- Nb12Al3Sn (Pmmm), neutral Nb-on-Al antisite defect (site 2 of 2), 32-atom simulation cell: DFT-HSE06 DOS within ~0.4 eV of EF 0.816 states/eV per atom
- LaRhNiSi2 (P4/nmm), (100) surface, 8.2 Å thick layer: WC (remark: doubtful: it includes the strain energy of another functional's geometry) E_surf 1.75 J m-2
- NiSe2, Br atom occupying a Se lattice site in a sheet, with 5.56% bromine: DFT-r2SCAN E_vac − E_VBM 5.38 eV
- HgZn4S3Te2 (Cm): Stillinger-Weber (force field) (remark: without LO-TO splitting) highest-frequency Γ mode without LO–TO splitting 446 1/cm
- Sb4SSeTe4 (Cm), free-standing 2D crystal, number of layers: 1: r2SCAN+D3(BJ) calculated Eg^dir 0.989 eV
- Ti2MoPd (P4/mmm), Cr substituting for Mo, 1 in 8: optB86b-vdW DOS within ~0.4 eV of EF 0.780 states/eV per atom
- LaCo2Ga5 (Immm): PET-OMat-S (machine-learned potential) G_VRH 39.38 GPa, VRH Young's modulus 102.3 GPa, νH 0.299, longitudinal wave velocity of the polycrystalline aggregate 4.345 km s⁻¹, shear sound speed (polycrystalline) 2.327 km s⁻¹, Debye temperature derived from elastic moduli 299.3 K
- Zr2Ni3Sn2 (R3m): DFT-r2SCAN lattice parameter a 4.375 Å, cell parameter along the c axis 21.55 Å, ρ 8.314 g/cm³, mean nearest-neighbour distance 2.647 Å, separation of the closest pair of atoms 2.613 Å
- FeCoPd2As2 (P-4m2): DFT-r2SCAN (remark: doubtful) shear sound speed (polycrystalline) 1.813 km s⁻¹, Debye temperature derived from elastic moduli 252.1 K
- ZrTiAs2 (P-3m1), (11-20) surface, 9.2 Å thick layer: DFT (LDA) electron work function 4.26 eV
- La5As4Bi (I4/mmm), (110) surface, 9.3 Å thick layer: DFT-PBEsol electron work function 3.69 eV
- Sc2BiSbTe6 (Cm), free-standing 2D crystal, number of layers: 1: HSEsol (remark: doubtful) electron affinity χ 4.28 eV
- SrMgInAl2 (Imm2), neutral O in an interstitial position, supercell size: 25 atoms, reference: pure elements: DFT-r2SCAN E_form -4.12 eV
- Nb2TaMo2W4 (C2/m): HISS (remark: doubtful: it includes the strain energy of another functional's geometry) energy relative to the composition-weighted average of Nb2TaW6 and Nb2TaMo6 in their C2/m forms -1.931 meV atom⁻¹
- Mg2AgGaS4 (I-42m), (100) surface, 14.2 Å thick layer: LAK electron affinity χ 4.54 eV
- BeHgZnS3 (Imm2): DFT-PBEsol atomic volume 19.2 Å^3/atom
- ScTa2Al4 (I4/mmm), W atom occupying a Sc lattice site, 1 in every 4 substituted: DFT-r2SCAN energy of substitution 2.82 eV
- NbWCo4 (P-3m1), neutral H in an interstitial position, 36-atom simulation cell: DFT-PBEsol DOS within ~0.4 eV of EF 1.423 states/eV per atom
- ScPt5Si (P4/mmm): DFT-HSE06 calculated electronic band gap 0.00 eV
- Y2Al3Si2 (C2/m): DFT-r2SCAN ΔHf -0.59 eV/atom
- Mg5PdAl (P4/mmm), Sn substituting for Mg (14-fold site), 1 in 20: DFT-r2SCAN lattice parameter a 4.501 Å, cell parameter along the c axis 7.079 Å, average distance from the dopant site to its 14 nearest neighbors 3.176 Å, volume change per atom 0.677 %
- Mn2Fe3Co2, film with its surfaces parallel to the (110) planes, ~11 Å thick, indexed on the ordered crystal's axes, outermost Co replaced by Pt: DFT-PBEsol (remark: doubtful) largest atomic spin magnetic moment 2.619 μ_B
- Mg2C (Fm-3m), (110) surface, 11.5 Å thick layer: DFT-PBEsol E_vac − E_VBM 4.02 eV
- LaPd (Pnma), Zr substituting for La, 25% Zr: DFT-r2SCAN lattice parameter a 7.194 Å, lattice parameter b 4.711 Å, cell parameter along the c axis 5.618 Å, average distance from the dopant site to its 7 nearest neighbors 2.884 Å, volume change per atom -6.939 %
- Zr6B2CS3 (P-1), Br atom occupying a S lattice site (site 1 of 2), 1 in every 9 substituted: OFR2 (remark: doubtful: it includes the strain energy of another functional's geometry) energy of substitution 1.70 eV
- HgCd2 (I4/mmm), (001) surface, 13.0 Å thick layer: DFT-r2SCAN mean nearest-neighbour distance 2.977 Å, distance between the top and bottom atomic planes of the slab 11.64 Å, separation of the closest pair of atoms 2.910 Å
- La6CoZn2 (P-62m): r2SCAN+SOC DOS within ~0.4 eV of EF 1.146 states/eV per atom
- hcp Ni (P63/mmc), substitutional Pt impurity, 1 in every 36 substituted: r2SCAN+rVV10 energy of substitution -0.18 eV
- ZrFe4SiGe (Cmmm): HISS net magnetization 1.62 μB per atom
- cinnabar-type CdTe, Bi atom occupying a Cd lattice site, 1 in every 12 substituted: DFT-r2SCAN (remark: doubtful: the cell's symmetry or starting geometry may have kept it from a lower structure) energy of substitution 1.80 eV
- SrSnS2 (Pmn21), (100) surface, 10.4 Å thick layer: HSE12 E_vac − E_VBM 4.15 eV
- Cd6SeTe5 (C2), I substituting for Te (site 2 of 3), 1 in 15: DFT-PBEsol calculated highest occupied to lowest unoccupied eigenvalue gap 0.000 eV